| compound | case | method | Zn–S interatomic distance [Å] |
|---|---|---|---|
| gaseous Zn(SMe)⁻ | singlet, anion of: (methanethiolato)zinc | ωB97X-D3(BJ) | 2.524 |